Calculated properties

crystal  symmetry  system  functional  remark  result
clean silicon (001) surface with a 2×1 reconstruction  -  reaction GeH4(g) → GeH3* + H* (dissociative adsorption; GeH3 goes to the Ge atom and H to the Si atom) at the two atoms of one dimer (bare Si and bare Ge), surface supercell of 2.36 nm²  r2SCAN+rVV10  -  ΔZPE‡ (transition state minus adsorbed state) -0.04 eV; ZPE(TS) − ZPE(separated reactants) 0.00 eV; ZPE(adsorbed state before reaction) − ZPE(separated reactants) 0.03 eV; zero-point vibrational energy (ZPVE) correction to the reaction energy of the product relative to the separated reactants 0.05 eV
reaction B2* → 2 B* on Si-terminated TaSi₂(101̄2)  -  -  RPBE//rev-vdW-DF2  the surface itself rearranges; a lower path, on which other bonds change too, may exist  forward barrier Ea,fwd, referenced to the adsorbed reactant 0.97 eV
beta-gallia  -  Au-for-Ga substitution (Au_Ga), 4i site, CN = 6 (O), mean d = 2.00 Å  HSE06  spin-orbit coupling matters here, and is left out; less sure for a partly filled d or f shell; the host's gap may be too narrow  double donor level (2+/+) above Ev 1.38 eV; double donor level (2+/+) below Ec 2.84 eV; donor level (+/0) above Ev 2.02 eV; donor ionization energy (+/0) 2.21 eV; acceptor ionization energy (0/-) 3.25 eV; acceptor level (0/-) below Ec 0.98 eV
intermediate in the aqueous cleavage of the Si-H bond of SiH(SiH3)2-H (a cluster model of silicon) by OH⁻  -  1 further explicit water, etchant at 1 mol/L, associative path; at this point: adduct  ωB97M-V/SMD//B3LYP-D4  -  Wiberg bond order between the central Si and the leaving H 0.88; intrinsic atomic orbital (IAO) charge on the Si center 0.57 e; net atomic charge of the leaving H from IAO population analysis -0.19 e; Wiberg bond index of the newly formed Si–O bond 0.43
bare Co(0001) slab  -  C atom (in C2H6Si; bonded to 3 H and Si; one of 2 alike) of the adsorbed product of the step SiMe3* → SiMe2* + Me* (earlier: SiMe3(NMe2) dissociates at its bond to NMe2), adsorption density 1.19 nm⁻²  r2SCAN ΔSCF on r2SCAN+rVV10 geometries  its lab check passed, but had no case like this; the product may have lower forms  carbon 1s electron binding energy below the Fermi level after calibration against a single experimental peak 283.82 eV
cleavage of the ZnCl–NH₂ bond in gas-phase ZnCl(NH₂)  -  -  PBE0-D3(BJ)//ωB97X-D3(BJ)  not checked against measurements  dissociation energy at 0 K 3.36 eV
gaseous Ti(iPr)Cl3  -  name: trichloro(isopropyl)titanium  ωB97X-D3(BJ)  -  vibrational zero-point energy 2.646 eV
monoclinic (P21/c) ZrO2 with Se on 6.25% of the anion sites  -  relaxed lattice, Zr₃₂O₆₀Se₄ simulation cell  r²SCAN  -  one third of the trace of the static dielectric tensor at fixed strain 24.2; smallest principal static relative permittivity, strain-clamped 19.5; second-largest principal static permittivity at constant strain 26.4; largest principal static dielectric constant at fixed strain 26.9
gas-phase reaction HfCpCl3 + SiH3NHSiH3 → Hf(N(SiH3)2)Cl3 + CpH  -  second reactant: a molecular model of an imide bridge; surface modeled: silicon nitride  PBE0-D3(BJ)//ωB97X-D3(BJ)  not checked against measurements  enthalpy of reaction at 298 K 74.7 kJ/mol
am-InGaZnO₄  -  Ga atom (bonded to 4 O; 3.92 Å from the defect) at an O vacancy (charge 0; the missing O was bonded to 3 In and 1 Ga; nearest metals Ga at 1.4 Å, In at 1.9 Å, In at 2.2 Å, In at 2.6 Å and Ga at 3.4 Å)  r²SCAN  not checked against measurements; a learned potential made the glass; with the core hole its sign may differ  initial-state ΔBE(Ga 1s) vs. the Ga mean in the defect-free film -0.07 eV; initial-state gallium 1s core-electron binding energy minus that of the same atom without the defect 0.03 eV
the aqueous equilibrium [Ga(C2H7NO)(H2O)4]³⁺ + C2H7NO ⇌ [Ga(C2H7NO)(C2H8NO)(OH)(H2O)2]³⁺ + H2O  -  ligand, in any protonation state: ethanolamine  r2SCAN-D4/SMD//B3LYP-D4 with 12 explicit outer waters  the same calculation in ωB97M-V/SMD missed its lab check; the method's mean absolute error on like measurements is 1.9 log units  log₁₀ K_bind (25 °C) 2.6
free-standing Hf₀.₅Zr₀.₅O₂ slab (parent phase: monoclinic P21/c, orientation: (1̄01), cation layers: 8)  -  Hf and Zr alternating from plane to plane, clean and uncapped  LDA on r2SCAN+rVV10 geometries  not checked against measurements  γ_surf (mean of both faces) 1.58 J/m2; energy with respect to the bulk monoclinic (P21/c) phase 431.4 meV per cation; magnitude of the vacuum-level step across the film 0.00 eV
Σ17 (334)[1-10] symmetric tilt grain boundary in bcc Nb  -  -  r²SCAN  -  d_min(Nb-Nb) 2.51 Å
vacancy-compensated Y-doped Pca2₁ HfO₂, Y on 6.25% of cation sites and vacancies on 1.56% of O sites  -  film orientation (111), biaxial strain -2%, alloy model: one Hf₃₀Y₂O₆₃ SQS, domain state: single, tensor axes: 1 = long axis, 3 = P direction from the fluorite reference  r²SCAN  not checked against measurements  d33,eff of a clamped film along the film normal -3.09 pm/V
a-SiN:H with 20 at.% H (Si₄₄N₆₂H₂₆ model)  -  one N2 molecule, guest in the most stable position of one cell, its centre 3.15 Å from the nearest atom of the empty glass, nearest guest–host pair N–H at 2.59 Å  PBE0-D3(BJ) on r2SCAN+rVV10 geometries  not checked against measurements; the glass is a bond-switching model; for the intact gas, which may also react with the glass  energy of solution from the gas phase (negative if energetically favourable) -0.40 eV
C interstitial near the SiO₂/4H-SiC(112̄0) interface  -  at a depth of 0.9 Å in amorphous SiO₂ from interface 1, first shell of 1 C + 2 Si for defect charge +2 and 1 C + 2 Si for -2  TASK  one site in one model; shallow levels aren't counted; includes a wider rearrangement of the stack; the defect moves or rebonds away from this site  lowest-formation-energy charge state with the Fermi level at the valence band edge of 4H-SiC 1 e; stable charge state for EF at the 4H-SiC conduction band minimum -2 e
tungsten silicide  I4/mmm, tetragonal  randomly placed W vacancies, defect-to-lattice-site ratio 5.8:100, corresponding to 17% of the tungsten positions  r2SCAN on PBEsol geometries  -  approx. W share of PDOS(EF) 68 %; approx. Si share of PDOS(EF) 32 %
w-GaN:Gd with Gd at 33.3% of cation sites  -  cell and ions relaxed to zero stress, one Ga₃₂Gd₁₆N₄₈ SQS cell, single ferroelectric domain  HSE06  not checked against measurements  piezoelectric tensor component e33 1.56 C m⁻²; piezoelectric tensor component e31 -0.63 C m⁻²; piezoelectric tensor component e15 -0.34 C m⁻²; e31,f -1.42 C m⁻²
vacancy-compensated Eu-doped Pca2₁ HfO₂, Eu on 6.25% of cation sites and vacancies on 1.56% of O sites  -  fully relaxed (zero stress), one Hf₃₀Eu₂O₆₃ SQS realization, single ferroelectric domain, Voigt axes 1 ∥ long lattice vector and 3 ∥ P counted from fluorite  HSE06  not checked against measurements  piezoelectric coefficient d33 -1.8 pm/V; piezoelectric coefficient d31 -3.8 pm/V; piezoelectric coefficient d32 -1.7 pm/V; piezoelectric coefficient d15 -3.9 pm/V; piezoelectric coefficient d24 5.5 pm/V; effective thin-film piezoelectric constant d33,f, clamped in plane, along c -3.33 pm/V
bare monoclinic HfO2(-111)  -  one impact of a neutral 5 eV H atom, incident along the normal, aimed at a point 0.1 Å from the highest Hf atom, on a line that passes 1.69 Å from O at the top and 0.10 Å from Hf 0.9 Å below the top, slab at 0 K, depths below the host's highest atom, negative above it  r2SCAN molecular dynamics  one trajectory, not a mean  projectile dNN (t = 0.3 fs) 3.28 Å; projectile dNN (t = 2.3 fs) 2.76 Å; projectile dNN (t = 4.3 fs) 2.29 Å; projectile dNN (t = 6.3 fs) 1.82 Å; projectile dNN (t = 9.2 fs) 1.25 Å; projectile dNN (t = 10 fs) 1.31 Å
interstitial H in amorphous In-Ga oxide (In:Ga = 3:1)  -  180-atom sample no. 7, Fermi level at the conduction band minimum, against ½H2  HISS  a learned potential made the glass; not checked against measurements; the trap may ionise in a larger cell; includes a lasting rearrangement of the glass  energy of formation at the most favourable site as a hydroxyl group with two neighbouring trapped electrons (charge -1) 0.62 eV
SiHOCH(CH₂N(CH₃)₂)(CH₃) on a δ-Ni₂Si(100) surface with an outermost Ni layer (Miller indices for b < a < c)  -  -  rev-vdW-DF2  -  d_min(N–Ni), adsorbate N to surface Ni 2.06 Å; d_min(Si–Ni), adsorbate Si to surface Ni 2.24 Å; C–C bond length in the adsorbate 1.52 Å; length of the longest C-N bond within the adsorbed species 1.50 Å; carbon–oxygen bond length in the adsorbate 1.43 Å; oxygen–silicon bond length in the adsorbate 1.67 Å
non-polar orthorhombic (Pbcn) HfO2 with Ce on 6.25% of the cation sites, with the dopants filling adjacent cation planes in turn, normal to the polar phase's b axis  -  relaxed lattice, Hf₃₀Ce₂O₆₄ simulation cell  r2SCAN+rVV10  -  volume/cation 36.77 Å3
CaCu5  P6/mmm  r2SCAN structure  r²SCAN  -  product of bulk resistivity and electron mean free path for current along a, with constant mean free path 12.5 ×10⁻¹⁶ Ω m²; product of bulk resistivity and electron mean free path for current along c, with constant mean free path 6.68 ×10⁻¹⁶ Ω m²; resistivity × mean free path (constant MFP, based on direction-averaged conductivity) 9.67 ×10⁻¹⁶ Ω m²